Calculations on the gas-phase ligand exchange SiH2I2 + Al(C2H5)3 → SiHI2CH2CH3 + AlH(C2H5)2 with ωB97X-D3(BJ) yield an entropy of reaction at 298 K and 1 bar of 4.7 J/(mol K) and a ΔZPE of reaction of 0.0 kJ/mol.